Simulation summary

We ran PBEsol on the (11-20) surface of InGaAlP3 (P3m1) (7.9 Å film) and found that its calculated band gap is 1.3 eV.

When a two-dimensional structure of Sn2SiGeS8 is calculated with HSE06@PBE, the calculated band gap is 1.5 eV.